Computed values

formula & symmetry & theory & result & experiment \\
\hline
CaO$_4$Ta$_2$ & Pmm2 & r²SCAN & ρ 8.76 g cm⁻³; E$_{coh}$ 6.95 eV per atom & - \\
BaSSc$_2$Se$_2$Te & Cmcm & r²SCAN & ρ 4.83 g cm⁻³; E$_{compound}$ − E$_{competing}$ phases 29 meV/atom; E$_{coh}$ 4.95 eV per atom & - \\
CaNiSn2 & Cmcm & r²SCAN & ρ 6.09 g cm⁻³; E$_{coh}$ 3.79 eV per atom; D(E$_F$) 0.409 per eV per atom & - \\
Zr6HgAl6C9Sb2 & P-3m1 & r2SCAN+rVV10 & ρ 5.99 g cm⁻³; E$_{coh}$ 6.20 eV per atom; D(E$_F$) 0.11 per eV per atom & - \\
CsLa$_2$O$_{12}$RbTh$_2$Ti$_2$ & P$\bar{4}$ & r²SCAN & ρ 6.97 g cm⁻³; E$_{compound}$ − E$_{competing}$ phases 142 meV/atom; E$_{coh}$ 6.61 eV per atom & - \\
Cu2Zn3Br8 & P-4 & r2SCAN+rVV10 & ρ 4.57 g cm⁻³; E$_{compound}$ − E$_{competing}$ phases 64 meV/atom; E$_{coh}$ 2.68 eV per atom & - \\
Co$_3$MoTi$_4$ & P4/mmm & r²SCAN & ρ 6.90 g cm⁻³; E$_{compound}$ − E$_{competing}$ phases 30 meV/atom; E$_{coh}$ 5.12 eV per atom; D(E$_F$) 0.66 per eV per atom & - \\
SbTeTi & P4/nmm & r²SCAN & ρ 6.94 g cm⁻³; E$_{compound}$ − E$_{competing}$ phases 214 meV/atom; E$_{coh}$ 3.57 eV per atom; D(E$_F$) 0.29 per eV per atom & - \\
CaHg$_2$Pd$_9$ & I4/mmm & r²SCAN & ρ 11.76 g cm⁻³; E$_{compound}$ − E$_{competing}$ phases 30 meV/atom; E$_{coh}$ 3.60 eV per atom; D(E$_F$) 0.48 per eV per atom & - \\
C$_4$Hf$_4$NTa & I4/m & r²SCAN & ρ 13.23 g cm⁻³; E$_{compound}$ − E$_{competing}$ phases 46 meV/atom; E$_{coh}$ 8.05 eV per atom; D(E$_F$) 0.22 per eV per atom & - \\
Nb$_2$PdS$_6$ & C2/m & r2SCAN+rVV10 & ρ 4.60 g cm⁻³; E$_{compound}$ − E$_{competing}$ phases -11 meV/atom; E$_{coh}$ 5.02 eV per atom; D(E$_F$) 0.14 per eV per atom & - \\
WMoGa2B2 & Pmmn & r²SCAN & ρ 10.52 g cm⁻³; E$_{compound}$ − E$_{competing}$ phases 86 meV/atom; E$_{coh}$ 5.51 eV per atom; D(E$_F$) 0.21 per eV per atom & - \\
AlCuNi$_3$Si$_3$ & R3 & r²SCAN & ρ 6.25 g cm⁻³; E$_{compound}$ − E$_{competing}$ phases 151 meV/atom; E$_{coh}$ 4.73 eV per atom; D(E$_F$) 0.25 per eV per atom & - \\
AuC$_4$Ca & P6/mmm & r²SCAN & ρ 5.61 g cm⁻³; E$_{coh}$ 6.22 eV per atom; D(E$_F$) 0.32 per eV per atom & - \\
willemite (O$_4$SiZn$_2$) & - & r²SCAN & ρ 4.25 g cm⁻³; E$_{compound}$ − E$_{competing}$ phases -33 meV/atom; E$_{coh}$ 4.95 eV per atom & density = 4 g/cm³ (willemite, specific gravity) \\
double perovskite Ba$_2$INaO$_6$ & - & r2SCAN+rVV10 & ρ 6.06 g cm⁻³; E$_{compound}$ − E$_{competing}$ phases -89 meV/atom; E$_{coh}$ 4.50 eV per atom & - \\